Computed values

Q: What does scalar-relativistic Hartree-Fock give for an isolated pair of neutral Cl and K atoms (lowest electronic state found, head-on collision, by centre-of-mass energy) (remark: not checked against measurements)?
A: The internuclear separation at closest approach for E = 1 eV is 1.952 Å, the internuclear separation at closest approach for E = 3 eV is 1.852 Å, the internuclear separation at closest approach for E = 10 eV is 1.637 Å, the internuclear separation at closest approach for E = 30 eV is 1.313 Å, the internuclear separation at closest approach for E = 100 eV is 0.979 Å and the internuclear separation at closest approach for E = 300 eV is 0.713 Å.

Task: estimate the HSE result for interstitial Si in alpha-quartz SiO2 (P3221) (charge +1, spin 1/2, about C1 symmetry, nucleus: Si with 3 O at 1.59 to 1.62 Å and 1 Si at 2.30 Å, 2.3 Å from the atom with the most spin) (remark: the state is in doubt).
Answer: Voronoi atomic spin population ρ 0.139 electrons, N_s↑ − N_s↓ in the atom's PAW sphere 0.030 electrons, p-orbital spin population in the atom's PAW sphere 0.045 electrons and atomic d spin population ρ_d (PAW sphere) 0.010 electrons

Task: estimate the ωB97M-V//ωB97X-D3(BJ) result for the gas-phase dissociation ZnH(NEt2)⁻ → ZnH + NEt2⁻ (remark: not checked against measurements; the ion is at best metastable).
Answer: E_diss at 0 K 2.00 eV

Q: What does B2GP-PLYP-D3(BJ)//ωB97X-D3(BJ) give for the gas-phase dissociative electron attachment e⁻ + GaF3(py) → GaF2(py)⁻ (as loosely held pieces) + F (py: pyridine) (remark: not checked against measurements)?
A: The thermodynamic energy threshold E_thr at 0 K is 3.55 eV.

Task: estimate the RPBE ΔSCF on r2SCAN+rVV10 geometries result for a Cl atom (bonded to 3 Ru of the surface) of reacted MoCl5 (split into Cl4Mo (on Ru) and Cl (on Ru)) on O(2×2)/Ru(0001) surface with hcp-site O at 1/4 ML coverage (0.99 nm⁻² coverage) (remark: not checked against measurements; other products may be lower).
Answer: Cl 2p3/2 core-electron binding energy shift (ΔCEBE) relative to Cl bound to H in an isolated HCl molecule once the adsorbate-free substrate's work function is added -3.92 eV

Q: What does scalar-relativistic PBE0 give for an isolated Lu⁰–Hf⁰ atom pair (lowest state found, E(AB) − E(A) − E(B)) (remark: not checked against measurements; lacks spin-orbit coupling, which matters here)?
A: The E_int at R = 1.1 Å is 155.0 eV, the E_int at R = 1.2 Å is 96.76 eV, the E_int at R = 1.3 Å is 61.22 eV, the E_int at R = 1.4 Å is 39.12 eV, the E_int at R = 1.5 Å is 24.82 eV and the E_int at R = 1.6 Å is 15.72 eV.

Task: estimate the r2SCAN+rVV10 result for a free-standing (0001) film of 2 cation layers cut from wurtzite (P63mc) AlN (2×2 cell, with 3 × (OH⁻ added on the positive face and H⁺ added on the negative face) per 33 Å² cell, faces named by its polarization as cut) (remark: not checked against measurements; the film left that phase as it relaxed, and what it became depends on the search; the phase may yet survive in DFT).
Answer: layer-averaged cation Bader charge (cation layer 1, numbered from the positive face of the polarisation) 2.44 e and layer-averaged cation Bader charge (cation layer 2, numbered from the positive face of the polarisation) 2.42 e

Task: estimate the r²SCAN result for the recoil ejection of Cl from the surface of chlorinated monoclinic HfO2(-111), with 2.3 terminal Cl and 6.9 bridging Cl per nm² (kick 25° from the outward normal at a random open azimuth to the Cl atom, which has 1 Cl-Hf bond to the surface and is outermost, 1.31 nm² cell at 0 K).
Answer: r(Cl–Hf) of the bond to the substrate prior to the kick 2.42 Å, net Bader charge of the kicked chlorine atom prior to recoil -0.66 e and mean Bader charge ⟨q_Hf⟩ of its bonding partners before the recoil 2.57 e

Q: What does HSE06 (relaxed in HSE06) give for an O2 molecule at an interstitial site in amorphous InGaZnO with an In:Ga:Zn ratio of 1:3:6 (site: beside a void, species at charge 0: triplet O2, metal bonds: Zn at 2.43 Å for one O, none for the other O) (remark: a learned potential made the glass; not checked against measurements, and a related check on crystals missed; one site in one model)?
A: The effective correlation energy U is 0.63 eV.

Task: estimate the r2SCAN on HSE06 geometries result for Ni on Si's site in diamond cubic Si (Fd-3m) (charge +1, spin 1/2, about C3v symmetry) (remark: sensitive to the k-mesh).
Answer: summed spin population Σρ(Ni) 0.30 electrons and summed spin population Σρ(Si) 0.70 electrons

Task: estimate the PBE0-D3(BJ)//ωB97X-D3(BJ) result for the gas-phase dissociative ionization e⁻ + WHF3 → WF3⁺ + H + 2 e⁻ (remark: not checked against measurements; a ground state's spin is unsure).
Answer: thermodynamic energy threshold E_thr at 0 K 11.27 eV

Q: What does r2SCAN molecular dynamics give for the Ga PKA in GaN (gallium mononitride) (#186) (wurtzite, coordinated by 4 N, 192-atom supercell at 0 K, recoil away from a neighbor about 3° off their bond axis, 67° from the direction to a bonded neighbor, 72° from the c axis, impact parameter 1.3 Å with the Ga atom 4.3 Å ahead)?
A: The maximum kinetic energy of any atom other than the PKA at a recoil energy of 11.9 eV is 2.9 eV, the maximum kinetic energy of any atom other than the PKA at a recoil energy of 14.3 eV is 3.0 eV, the maximum kinetic energy of any atom other than the PKA at a recoil energy of 17.2 eV is 2.2 eV, the maximum kinetic energy of any atom other than the PKA at a recoil energy of 20.6 eV is 3.9 eV, the maximum kinetic energy of any atom other than the PKA at a recoil energy of 22.6 eV is 2.6 eV and the maximum kinetic energy of any atom other than the PKA at a recoil energy of 24.8 eV is 3.5 eV.

Q: What does transition-state theory on rev-vdW-DF2//r2SCAN+rVV10 give for the reaction [C4H7O]* + HfCl4 → Cl* + [C4H7O]HfCl3* at a full inhibitor layer of butanal (bound by butanal → C4H7O* + ½ H2; 5.6 per nm²), less one molecule per cell, on pristine (100) surface of TiN (1.78 nm² surface unit cell, gas-phase pressure of 10 Pa) (remark: not checked against measurements; from a constrained structure, not a true saddle; in the adsorbed product the ligand only bridges to the surface; the rate leaves out the wait in a deeper state, so may be far too fast; the top may be a constrained point on the way into the layer; with estimated vibrations)?
A: The log10 of the net rate per site in s⁻¹ at 150 °C, ignoring competing reactions is -1.2, the log10 of the net rate per site in s⁻¹ at 250 °C, ignoring competing reactions is -1.1 and the log10 of the net rate per site in s⁻¹ at 350 °C, ignoring competing reactions is -1.3.

Task: estimate the optB88-vdW//rev-vdW-DF2 result for the decomposition of chemisorbed or physisorbed CH2NCH to surface-bound CHNCH and H on Al/Co-terminated CoAl(110) (remark: not checked against measurements).
Answer: reaction energy relative to isolated adsorbed species, without coadsorbate interactions 0.09 eV

Task: estimate the optB88-vdW//rev-vdW-DF2 result for the surface reaction SiClCH2CHCH2_ads → CH2CHCH2_ads + SiCl_ads on NiSi2(111), Si termination (remark: the same calculation in rev-vdW-DF2 missed its lab check).
Answer: activation barrier relative to the adsorbed reactant 0.67 eV

Task: estimate the r²SCAN result for a hydroxyl's H at interstitial H (charge +1) in amorphous In-Zn oxide (In:Zn = 2:1) (remark: such values missed their lab check, which had only other elements; a learned potential made the glass; some sites include a lasting rearrangement of the glass).
Answer: avg. absolute ²H QCC (C_Q, 8 sites) 0.230 MHz, ²H C_Q magnitude (min. of 8 sites) 0.166 MHz, maximum magnitude of the ²H quadrupolar coupling constant C_Q over 8 sites 0.260 MHz and SD (1σ) of abs(C_Q) for ²H over 8 sites 0.032 MHz